With rev-vdW-DF2, we obtain for Mo(CH2CHCH2)Cp(CO)2 adsorbed on Mo(321) (remark: some starts fell apart, so it may be short-lived) a nearest-neighbour distance from adsorbate Mo to surface Mo of 2.59 Å, a shortest C–Mo bond length between adsorbate and surface of 2.10 Å, a shortest H–Mo bond length between adsorbate and surface of 1.95 Å, a shortest O–Mo bond length between adsorbate and surface of 2.08 Å, a longest C-H bond length in the adsorbate of 1.20 Å and a longest Mo-C bond length in the adsorbate of 2.57 Å.